Computed values

compound	theory	remark	result
ZnSnAs2(110) on InGaAs2(100) [zincblende (110)]	HSE	not checked against measurements	valence band step from InGaAs2 to ZnSnAs2 0.01 eV; conduction band step from InGaAs2 to ZnSnAs2 0.08 eV
Fm-3m K2S(110) on R-3m CaCN2(01-12)	r2SCAN+rVV10 with HSE06 band edges	-	valence band step from CaCN2 to K2S 0.15 eV; conduction band step from CaCN2 to K2S -1.35 eV
I-42d AgGaSe2(110) on I-42d AgInS2(110), fit 3	r2SCAN+rVV10	this method missed its lab check	valence band step from AgInS2 to AgGaSe2 0.34 eV; conduction band step from AgInS2 to AgGaSe2 0.36 eV
InN(10-10) on LiOH(001)	r2SCAN+rVV10 with HSE06 band edges	-	valence band step from LiOH to InN 2.93 eV; conduction band step from LiOH to InN -2.58 eV
R-3c Al2O3(0001) on F-43m CuBr(111)A	r2SCAN+rVV10 with HSE06 band edges	-	valence band step from CuBr to Al2O3 -0.84 eV; conduction band step from CuBr to Al2O3 5.16 eV
tetragonal PbTiO3(100) on LaSF(001)	r2SCAN+rVV10 with HSE06 band edges	-	valence band step from LaSF to PbTiO3 0.73 eV; conduction band step from LaSF to PbTiO3 1.24 eV
Ba2Bi2O5(10-1) on AlP(110)	r2SCAN+rVV10 with HSE06 band edges	-	valence band step from AlP to Ba2Bi2O5 0.44 eV; conduction band step from AlP to Ba2Bi2O5 0.90 eV
CdZnTe2(001) [zincblende (100)] on GaSb(100), coincidence cell 2	r2SCAN+rVV10 with dielectric-dependent hybrid r2SCAN band edges	not checked against measurements	valence band step from GaSb to CdZnTe2 -0.67 eV; conduction band step from GaSb to CdZnTe2 0.57 eV